DFT-r2SCAN predicts that ordered Sr₀.₅Ca₀.₅Pd₂ in F4̄3m, No. 216 has a number of electrons in occupied 4d states per Pd atom of 9.5 and a centre of gravity of the occupied Pd 4d states with respect to the Fermi energy of -2.75 eV.

DFT-r2SCAN predicts that HfTiAg in P4/nmm, No. 129 has a shear elastic modulus of 53.2 GPa, a Young's modulus of 139 GPa, a Poisson's ratio σ of 0.31, a density ρ of 9.90 g/cm3, a K of 119 GPa and an elastic anisotropy (universal index) of 0.73.

DFT-r2SCAN predicts that Sr₃P₄O₁₃ in P1̄, No. 2 has a me* at 12° from c of 0.48 m₀, an electron effective mass at 14° from the normal to the ac plane of 0.48 m₀ and a conduction-band effective mass at 14° from the a axis of 0.53 m₀.

r2SCAN+rVV10 predicts that GdScH2Cl4 in P-6m2 has a number of electrons in occupied 3p states per Cl atom of 5.4 and an occupied Cl 3p band centre relative to the VBM of -2.61 eV.

DFT-r2SCAN predicts that alpha-KNO₃ in Pnma, No. 62 has a Vzz(K) of 1.03 ×10²¹ V/m², an asymmetry parameter of the electric field gradient at K of 0.11, a magnitude of e²qQ/h at the K site of 1.50 MHz, a frequency of the uppermost K NQR line of 0.750 MHz, a Vzz(N) of 0.017 ×10²¹ V/m² and an asymmetry parameter of the electric field gradient at N of 0.95.

r2SCAN+rVV10 predicts that C₈H₁₀Br₂N₆O₂Zn in P1̄, No. 2 has a Vzz(Zn) of 3.52 ×10²¹ V/m², an asymmetry parameter of the electric field gradient at Zn of 0.45, a magnitude of e²qQ/h at the Zn site of 10.4 MHz and a frequency of the uppermost Zn NQR line of 3.00 MHz.

DFT-r2SCAN predicts that Sc₆FeAg₂ in Amm2, No. 38 has a magnetic polarization J of 0.088 T and a spin polarization P at the Fermi energy of 2 %.

r2SCAN+U gives NiCoO₃ in P1̄, No. 2 an energy separation to the next valence band of the same spin of 0.12 eV.

r2SCAN shifted to the HSE06 gap predicts that Ba(N3)Cl in P21/m has a refractive index in the long-wavelength limit of 1.85, an ε_inf of 3.42, a refractive index n (λ = 589 nm) of 1.89, a Δn(λ → ∞) of 0.536, a Δn(589 nm) of 0.591 and an Abbe no. of 31.

DFT-r2SCAN gives EuGa in C2/m, No. 12 a CIELAB lightness L* of 77, a colour parameter a* of 0.00, a CIELAB yellow-blue coordinate b* of 6 and a chroma C* of 6.

DFT-r2SCAN gives Fe₂Co₈Ni in C2/m, No. 12 an average QTAIM atomic volume of Fe of 11.0 Å^3, an average QTAIM atomic volume of Co of 11.0 Å^3 and an average QTAIM atomic volume of Ni of 10.9 Å^3.

r2SCAN+rVV10 predicts that Th₄SiPTe₂ in P2/m, No. 10 has a reflection dip wavelength λ_dip of 600 nm and a dip reflectivity R_dip of 26 %.

DFT-r2SCAN gives La6Zn5Sb in Cmmm a net magnetic moment μ of 0.0 Bohr magnetons per atom.

r2SCAN+rVV10 gives Zr₂TiSe₆ in C2/m, No. 12 a shear elastic modulus of 24.1 GPa, a Young's modulus of 58.8 GPa, a Poisson's ratio σ of 0.22, a density ρ of 5.30 g/cm3, a K of 29.5 GPa and an elastic anisotropy (universal index) of 3.3.

DFT-r2SCAN predicts that CaLaGaAl in F4̄3m, No. 216 has a formation energy from the elements of -0.4 eV atom⁻¹.

DFT-r2SCAN gives Hf₄C₂AsTe in P6̄m2, No. 187 a reflection dip wavelength λ_dip of 430 nm and a dip reflectivity R_dip of 33 %.